| Formula | Space group | Theory | Result |
|---|---|---|---|
| monoclinic K2TbTmO4 | #10 | r²SCAN shifted to the HSE06 gap | index of refraction at 589 nm for light polarized perpendicular to the ab-plane 1.78; refractive index along the b axis at 589 nm 1.85; refractive index along the a axis at 589 nm 1.85 |
| monoclinic Na2ZrGeSe4 | #10 | r²SCAN shifted to the HSE06 gap | index of refraction at 589 nm for light polarized perpendicular to the ab-plane 2.87; refractive index along the b axis at 589 nm 4.02; refractive index along the a axis at 589 nm 5.81 |
| Li2TlMnCl6 | P-1 | r²SCAN+U+rVV10 shifted to the HSE06 gap | principal refractive index at 589 nm (48° from a) 1.70; refractive index at 589 nm in a direction 29° from the b axis 2.15; refractive index n for 589 nm light polarised at 31° to the c axis 2.40 |
| orthorhombic Cs2MgBr3Cl | #71 | r²SCAN+rVV10 shifted to the HSE06 gap | refractive index along the a axis at 589 nm 1.74; refractive index along the b axis at 589 nm 1.76; refractive index nc at 589 nm 1.76 |